DFT results

With r2SCAN+D3(BJ), we obtain for KNaSb2O6 in R3 (remark: doubtful: it includes the strain energy of another functional's geometry) a formation energy of -1.9 eV/atom. Calculations on La3Y3TaNbO14 in P1 with DFT (r2SCAN) yield a formation energy of -3.7 eV/atom. Calculations on HfNbTi2O8 in P422 with DFT (r2SCAN) (remark: doubtful: it includes the strain energy of another functional's geometry) yield a formation energy of -3.3 eV/atom. Calculations on ZrTiN2 in R-3m with PET-OMAD-S (machine-learned potential) yield a formation energy of -1.9 eV/atom. Calculations on Ag5CuSn6 in R-3 with DFT (PBEsol) yield a formation energy of 0.0 eV/atom. Calculations on Mg5Au in R32 with DFT (LDA) (remark: doubtful: it includes the strain energy of another functional's geometry) yield a formation energy of -0.2 eV/atom. Calculations on ZrTa2Si6 in C222 with DFT (PBE) yield a formation energy of -0.5 eV/atom. Calculations on zirconium monogermanide in P6_3/mmc with DFT (LDA) yield a formation energy of -0.6 eV/atom. Calculations on NiPd3Pt2Si3 in Amm2 with WC (remark: doubtful: it includes the strain energy of another functional's geometry) yield a formation energy of -0.7 eV/atom. With SevenNet-l3i5 (machine-learned potential), we obtain for an atomically thin sheet of Bi3SbTe4Se2 a formation energy of -0.2 eV/atom. With DFT (PBE), we obtain for IrPtSi2 in P2_1/m (remark: doubtful: it includes the strain energy of another functional's geometry) a formation energy of -0.7 eV/atom. Calculations on GaAlSbAs in I212121 with DFT (PBE) yield a formation energy of -0.3 eV/atom.